Calculated properties

1. tetragonal Mg₂Sc₂Ir₄B (space group I4/mmm), Sn(Mg) defect, 1 in every 8 substituted: GGA-PBEsol substitution energy 0.50 eV
2. monoclinic ordered InSe₀.₅S₀.₅ (space group P2/m), I(S) defect, 1 in every 8 substituted: r2SCAN-L computed widest band gap in the vicinity of the Fermi level 0.460 eV, computed energy of the lowest unoccupied state relative to the highest occupied state 0.000 eV
3. Ba3Mg6CuAg2In3 (space group Fmm2): GGA-PBEsol heat of formation -0.22 eV/atom
4. monoclinic GeSi₇C₇Sn (space group Cm), V(Si) (q = 0) defect (site 4 of 7), 48-atom simulation cell, with respect to the elemental phases: optB88-vdW (remark: doubtful: it includes the strain energy of another functional's geometry) E_f 0.72 eV
5. L12 NbRu₃ (311) (space group Pm-3m), t_film = 5.8 Å: r2SCAN meta-GGA work function Φ 4.27 eV
6. tetragonal NbRhAu (110) (space group I4mm), t_film = 4.7 Å: DFT-LDA (remark: doubtful: it includes the strain energy of another functional's geometry) specific surface energy 1.85 J/m²
7. monoclinic TeAsI (space group P2₁/m), 2D sheet, number of layers: 4: HSE06+D3 computed minimum direct energy gap 1.393 eV
8. triclinic ordered Sn₀.₃₁₂₅Ge₀.₁₂₅Si₀.₅₆₂₅ (space group P1), Si(Ge) (q = 0) defect (next to 1 Ge, 1 Si and 2 Sn), 32-atom host supercell: r2SCANh computed energy of the lowest unoccupied state relative to the highest occupied state 0.094 eV
9. tetragonal ordered In₀.₂₅Ga₀.₅Al₀.₂₅As (space group I-42m), V(Al) (q = 0) defect, 32-atom simulation cell, with respect to the elemental phases: MACE-MPA-0 (machine-learned potential) E_f 2.52 eV
10. tetragonal NdFe₄Al₈ (space group I4/mmm), Fe(Al) (q = 0) defect (14-fold site), 26-atom simulation cell, with respect to the elemental phases: rMS-RPBEl (remark: doubtful: it includes the strain energy of another functional's geometry) E_f 0.72 eV
11. BeZnS₂, (010) surface slab, film thickness ca. 12 Å, Miller–Bravais indices {10-10} in the underlying hexagonal lattice: HSE06 hybrid DFT computed band-gap energy 4.26 eV
12. rhombohedral ZrCu₉In₂ (space group R-3m), V(Cu) (q = 0) defect (site 2 of 3), 36-atom simulation cell, with respect to the elemental phases: MACE-MPA-0 (machine-learned potential) E_f 1.02 eV